First-principles data

| formula | symmetry | case | functional | density of states within about 0.4 eV of the Fermi level [states/eV per atom] |
|---|---|---|---|---|
| Ca4Mg | Cc, monoclinic | neutral N in an interstitial position (N_i), 30-site supercell | DFT (PBEsol) | 1.087 |